Al3BC3 (space group P63/mmc, hexagonal) was studied in r²SCAN, where its theoretical bandgap energy equals 2.14 eV. In the lab, Nb2CAs (P63/mmc) shows a band gap of 0 eV (MAX phase, a metal, no gap). Nb2CAs MAX phase (space group P63/mmc, hexagonal) was studied in r²SCAN, where its theoretical bandgap energy equals 0.00 eV. Within HSE06, disilicon dinitride oxide (Si2ON2) (space group R3, rhombohedral) is found to have a theoretical bandgap energy of 6.20 eV. Within r2SCAN+rVV10, IrTe6Br3 (space group R-3c) is found to have a theoretical bandgap energy of 1.28 eV.